DFT results

C8H3ClO3 (space group P-1)
functional: r²SCAN+rVV10
theoretical energy gap: 2.85 eV

LiCeF4 (space group I41/a)
functional: r²SCAN+U
theoretical energy gap: 1.98 eV

Ca₃P₂F (space group C2/c)
functional: HSE06
theoretical energy gap: 1.95 eV

C₁₂H₁₃BrO₃ (space group P2₁)
functional: HSE06
theoretical energy gap: 5.16 eV

BaPbSn₂Se₄ (space group P2/m)
functional: HSE06
theoretical energy gap: 0.74 eV

rubidium hexafluorostannate (space group P3̄m1)
functional: HSE06
theoretical energy gap: 7.93 eV

V₂WMo₂ (space group R3̄m)
functional: r2SCAN
theoretical energy gap: 0.00 eV

YIrAl11 (space group C2/m)
functional: r2SCAN
theoretical energy gap: 0.00 eV

BiCrO4 (space group Cmmm)
functional: HSE06
theoretical energy gap: 1.21 eV

Zn₂WMoN₄ (space group P6̄m2)
functional: r2SCAN
theoretical energy gap: 0.45 eV

BaYCuTe₂Se (space group Cmcm)
functional: HSE06
theoretical energy gap: 1.27 eV

Rb₂SnIBr₅ (space group I4mm)
functional: HSE06
theoretical energy gap: 1.73 eV

orthorhombic copper niobate
functional: HSE06
theoretical energy gap: 3.79 eV
measured: CuNb2O6 (phase not stated): band gap 1.9 eV

Rb₂Mn₂USe₆ (space group C2/m)
functional: HSE06
theoretical energy gap: 0.00 eV

Ca₂In₂O₅ (space group Pnma)
functional: HSE06
theoretical energy gap: 2.68 eV

anorthite (CaAl2Si2O8) (space group P-1)
functional: HSE06
theoretical energy gap: 6.72 eV

K3ErCl6 (space group P21/c)
functional: r²SCAN+rVV10
remark: 4f levels left out
theoretical energy gap: 5.89 eV

Zn4O(AsO4)2 (space group P21/c)
functional: r2SCAN
theoretical energy gap: 2.48 eV

GeIrS (space group P2₁/c)
functional: r2SCAN
theoretical energy gap: 1.00 eV

NaTiIO₆ (space group P3̄1c)
functional: HSE06
theoretical energy gap: 3.87 eV

VP4O12 (space group P21)
functional: HSE06
theoretical energy gap: 3.08 eV

RbKAgF₆ (space group Cm)
functional: HSE06
theoretical energy gap: 2.14 eV

Ga(OH)₃ (space group R3̄)
functional: HSE06
theoretical energy gap: 6.14 eV

Na₂ScOsO₆ (space group C2/m)
functional: r2SCAN
theoretical energy gap: 0.00 eV

NaBa₂YTe₄ (space group P2/m)
functional: HSE06
theoretical energy gap: 1.52 eV

CuAsS (space group R3̄m)
functional: HSE06
theoretical energy gap: 0.00 eV

Rb₂CdPuSe₄ (space group P2/m)
functional: HSE06
theoretical energy gap: 1.15 eV

AcTeCl (space group P4/nmm)
functional: HSE06
theoretical energy gap: 1.61 eV

Rb₂SrCl₆ (space group C2/m)
functional: r²SCAN+rVV10
theoretical energy gap: 3.14 eV

HeSiO2 (space group R-3c)
functional: r2SCAN
theoretical energy gap: 7.67 eV

Tl₂SrPu₃O₁₂ (space group C2/m)
functional: HSE06
theoretical energy gap: 2.53 eV

gamma-CaP2O6 (space group Cc)
functional: HSE06
theoretical energy gap: 7.66 eV